Calculated properties

At the r2SCAN+rVV10 level, monoclinic LiTaOCl4 in C2/m, No. 12 shows a V/N of 21 Å³/atom.

At the r2SCAN meta-GGA level, Cs4CaF6 in R-3 shows a V/N of 26 Å³/atom.

At the r2SCAN meta-GGA level, Hf2InS in P-6m2 shows a V/N of 20 Å³/atom.

According to HSE06 hybrid DFT, orthorhombic CsAuO2 in Cmcm, No. 63 has a V/N of 25 Å³/atom.